Calculated properties

We ran a mean-field microkinetic model on RPBE//rev-vdW-DF2 (worse than guessing on published processes) on thermal atomic layer deposition of NiSi on the Ni/Si-terminated NiSi(111) surface using alternating bis(ethylcyclopentadienyl)nickel and Si₂H₆ pulses, nickel precursor first (doses: 10 Pa for 2 s then 100 Pa for 10 s, with 5 s purges) (remark: this model missed its lab check; growth from the precursor alone may be false; the model has no sink for the precursor's carbon, so any that stays limits growth; no growth of NiSi; that may be false, as this functional puts deposition too far uphill) and found that its net per-cycle Ni growth at 400 °C is 0.00 atoms/nm² and its net per-cycle Si growth at 400 °C is 0.00 atoms/nm².

When the band of the O-H stretch of OH bonded to Si (2 modes per cell) at the reacting site after the step O-HfBr3* + H2O → O-HfBr2(OH)* + HBr (earlier: HfBr4 binds at O-H and loses Br as HBr) on SiO₂(101) (α-cristobalite, 4.9 single silanols/nm²) (1.6 nm² supercell) is calculated with rev-vdW-DF2 (remark: not checked against measurements; the product may have lower forms), the infrared intensity I_⊥ (per cell, field perpendicular to the surface plane) is 12 km/mol.